Simulation summary

Within GW (G0W0 from PBE), half-Heusler TiCoAs (+1.5% shear strain between [001] and [110]) is found to have a theoretical smallest direct gap of 2.394 eV.

ordered AlP$_{0.5}$As$_{0.5}$ (R3m) was studied in DFT-r2SCAN, where its volume equals 21.7 Å3/atom.

Tl$_{2}$TeCl$_{6}$ (Fm-3m) (-2% uniaxial strain along [001]) was studied in PBE0@PBE, where its theoretical electronic band gap equals 3.60 eV.

Within DFT-PBEsol, SnGe$_{2}$ (C2/m) (+3% biaxial strain in the (001) plane) is found to have a DOS near E$_{F}$ (about ±0.2 eV) of 0.074 states/eV per atom, a strain energy of 14.68 meV/atom and a mean in-plane stress (negative in compression) of 2.887 GPa.